{"formula": "Cl-covered Si(110)", "case": "reaction PH3(g) + Cl* → PH2* + HCl(g) (exchange with a surface group; the two bonds swap partners) at a surface Si atom, 1.25 nm² cell", "xc": "HSE06-D3(BJ)//r2SCAN+rVV10", "remark": "not checked against measurements; includes the strain of a crowded layer", "adsorption energy of the reactant before it reacts (negative values mean binding) [eV]": -0.20, "reaction energy after desorption of the gaseous product, relative to the separated reactants [eV]": 0.44, "reaction energy to the adsorbed product state, referenced to the separated reactants, before desorption [eV]": 0.21, "desorption energy E_des (gaseous product) [eV]": 0.23}